Simulation summary

r²SCAN gives MgNb₂O₅ (space group No. 63) a computed band-gap energy of 0.32 eV.

r2SCAN+D3(BJ) gives C₂HgN₂Se₂ (space group No. 12) (pressurized to 1 GPa) a computed band-gap energy of 2.06 eV.